1. titanium (Ti) (P6_3/mmc), Ti vacancy migration, self-diffusion: r2SCAN ΔV_rel (ground state) -6.4 Å3, transition-state relaxation volume -7.0 Å3
2. bixbyite indium oxide (Ia-3), Cu dopant on an In site, lowest-energy configuration for each charge state: r2SCAN (remark: not checked against measurements) relaxation volume ΔV_rel of the 0 charge state -8.4 Å3
3. fcc nickel, substitutional Ge: PBEsol (remark: the same calculation in RPBE missed its lab check) defect relaxation volume 2.2 Å3, slope of the defect formation energy versus biaxial strain in the (111) plane (tensile positive) -44 meV/%, slope of defect formation energy vs. axial tensile strain, uniaxial stress in the [100] direction -8 meV/%
4. cubic diamond (carbon), interstitial Zr atom, most stable configuration on the diffusion path: r2SCAN (remark: depends on the cell's size; this method missed its lab check) relaxation volume ΔV_rel of the 0 charge state 28.2 Å3
5. β-silicon nitride, N antisite on the Si site, lowest-energy configuration for each charge state: DD-r2SCAN (remark: not checked against measurements) relaxation volume ΔV_rel of the -1 charge state, Fermi energy at the valence band edge 1.8 Å3, relaxation volume for q = -1, EF at the CBM -0.5 Å3, linear strain dependence of the formation energy under in-plane biaxial tension on (001), defect charge -1, Fermi level pinned at the valence band edge -38 meV/%, lowest slope of formation energy vs. tensile strain among defect orientations, uniaxial stress along [100], charge -1, Fermi level at the valence band maximum -80 meV/%, formation energy change per unit tensile strain under [100] uniaxial stress, highest value over orientations, q = -1, EF at the valence band maximum 51 meV/%
6. Ir (Fm-3m), Br migration by the interstitial mechanism, at the highest saddle for diffusion in three dimensions, Br next to 6 Ir, host Ir displaced off the lattice sites: r2SCAN (remark: rough, from a coarse k-mesh) defect relaxation volume 30.5 Å3
7. body-centered cubic molybdenum, In-vacancy complex (In_Mo–V_Mo), most stable configuration on the diffusion path: r2SCAN (remark: the same calculation in PBEsol missed its lab check) defect relaxation volume -1.9 Å3
8. α-alumina, C–H defect pair (C_O–H_i), lowest-energy configuration for each charge state: r2SCAN (remark: not checked against measurements) relaxation volume ΔV_rel of the +1 charge state, Fermi energy at the valence band edge 7.4 Å3, relaxation volume for q = +1, EF at the CBM 15.4 Å3, linear strain dependence of the formation energy under in-plane biaxial tension on (001), defect charge +1, Fermi level pinned at the valence band edge -126 meV/%, lowest slope of formation energy vs. tensile strain among defect orientations, uniaxial stress along [100], charge +1, Fermi level at the valence band maximum -66 meV/%, formation energy change per unit tensile strain under [100] uniaxial stress, highest value over orientations, q = +1, EF at the valence band maximum -25 meV/%
9. boron nitride (BN) (F-43m), B vacancy, lowest-energy configuration for each charge state: DD-r2SCAN (remark: not checked against measurements) relaxation volume ΔV_rel of the 0 charge state 1.3 Å3, strain derivative of the formation energy in charge state 0 under tensile biaxial strain in the (001) plane -52 meV/%, strain derivative of the defect formation energy under uniaxial tension along [110], charge state 0 -26 meV/%
10. HZO (HfZrO4) (Pc), oxygen divacancy (V_O–V_O), chemically ordered alloy, most stable configuration at every charge state: DD-r2SCAN (remark: not checked against measurements) relaxation volume ΔV_rel of the -2 charge state, Fermi energy at the valence band edge 0.3 Å3, relaxation volume for q = -2, EF at the CBM -4.0 Å3, linear strain dependence of the formation energy under in-plane biaxial tension on (001), defect charge -2, Fermi level pinned at the valence band edge 44 meV/%, strain sensitivity of the charged-state formation energy at the VBM, q = -2, uniaxial tensile stress along [100], signed per unit tensile strain 95 meV/%
11. zinc blende silicon carbide, Mn dopant on a Si site, lowest-energy configuration for each charge state: DD-r2SCAN (remark: not checked against measurements) relaxation volume ΔV_rel of the +1 charge state, Fermi energy at the valence band edge 1.3 Å3, relaxation volume for q = +1, EF at the CBM 1.0 Å3, linear strain dependence of the formation energy under in-plane biaxial tension on (001), defect charge +1, Fermi level pinned at the valence band edge -25 meV/%, strain sensitivity of the charged-state formation energy at the VBM, q = +1, uniaxial tensile stress along [110], signed per unit tensile strain -13 meV/%
12. hexagonal close-packed ruthenium, substitutional Ga: r2SCAN (remark: the same calculation in PBEsol missed its lab check) defect relaxation volume 0.8 Å3, slope of the defect formation energy versus biaxial strain in the (001) plane (tensile positive) 7 meV/%, slope of defect formation energy vs. axial tensile strain, uniaxial stress in the [100] direction 3 meV/%